First-principles data

At the RPBE//r2SCAN+rVV10 level, the surface obtained by adsorbing 0.9 HCl per nm² on the bare (101) face of anatase TiO$_{2}$ (surface area of 1.16 nm² per cell) shows a shift of the vacuum level from the unmodified surface (against the potential deep in the slab) of 0.29 eV.